DFT results

compound & system & method & remark & result \\
\hline
oxygen-vacancy–sulfur complex near the interface of an amorphous HfO2 film on amorphous InGaZnO4 & 5.7 Å into the a-HfO2 from interface 1 & hybrid DFT (HSE06) & one site in one model; one charge is only metastable; the passivant doesn't stay bonded at the defect; includes a wider rearrangement of the stack; its depth differs with its charge; this method missed its lab check & transition level above valence band of amorphous InGaZnO4 (+4/+3) 4.46 eV \\
oxygen-vacancy–sulfur complex near the interface of an amorphous SiO2 film on amorphous InGaZnO4 & 0.8 Å into the a-InGaZnO4 from interface 1 & hybrid DFT (HSE06) & one site in one model; the glass itself may hold the carrier; the passivant doesn't stay bonded at the defect; includes a wider rearrangement of the stack; an unsure charge correction; its depth differs with its charge; this method missed its lab check & transition level above valence band of amorphous InGaZnO4 (+6/0) 2.21 eV \\
O-site N near the a-Al2O3/a-InGaZnO4 interface & 0.6 Å into the a-InGaZnO4 from interface 2 & TASK & one site in one model; the glass itself may hold the carrier; the same calculation in HSE06 missed its lab check & transition level above valence band of amorphous InGaZnO4 (+1/0) 0.95 eV; transition level above valence band of amorphous InGaZnO4 (0/-1) 1.63 eV \\